Task: estimate the r²SCAN result for Cd2K2Te2Se (C2/m).
Answer: r²SCAN bandgap excluding SOC 1.93 eV